With r2SCAN-D4//PBE0-D3(BJ), we obtain for gaseous Co(tBu-dad)2 (tBu-dad: 1,4-di-tert-butyl-1,4-diazabutadiene) an energy of the broken-symmetry quartet relative to the doublet of 41.6 kJ/mol.